Simulation summary

gaseous WCp(CO)2(NO), name: dicarbonyl(cyclopentadienyl)(nitrosyl)tungsten by ωB97M-V//ωB97X-D3(BJ) → weight of N-centered 2p orbitals in the relaxed anion's excess-electron orbital 36 %, weight of O-centered 2p orbitals in the relaxed anion's excess-electron orbital 30 %, weight of C-centered 2p orbitals in the relaxed anion's excess-electron orbital 17 %, weight of W-centered 5d orbitals in the relaxed anion's excess-electron orbital 12 %, excess-electron orbital weight outside the occupied free-atom shells (relaxed anion) 4 %, RMS orbital radius of the additional electron in the relaxed negative ion 2.1 angstrom
gaseous NBr3, name: nitrogen tribromide by ωB97M-V//ωB97X-D3(BJ) → weight of N-centered 2p orbitals in the relaxed anion's excess-electron orbital 69 %, weight of Br-centered 4p orbitals in the relaxed anion's excess-electron orbital 29 %, RMS orbital radius of the additional electron in the relaxed negative ion 1.6 angstrom
gaseous BN, name: boron mononitride by ωB97M-V//ωB97X-D3(BJ) → weight of N-centered 2p orbitals in the relaxed anion's excess-electron orbital 68 %, weight of B-centered 2p orbitals in the relaxed anion's excess-electron orbital 30 %, RMS orbital radius of the additional electron in the relaxed negative ion 1.2 angstrom